Computed values

* HfTi2SiO8 (P2), N substituting for O (next to 1 Si), 1 in 16: LDA total magnetic moment per cell 1 μB, maximum spin magnetic moment on a single atom 0.767 μB
* InGaAlAs$_{3}$ (C2), neutral Ga-on-As antisite defect (next to 2 Al, 1 Ga and 1 In), cell size N$_{atoms}$ = 36: r2SCAN (remark: doubtful: the moment doesn't fit the electron count, so bands are partly filled on this k-mesh) total magnetic moment per cell 0.667 μB, maximum spin magnetic moment on a single atom 0.097 μB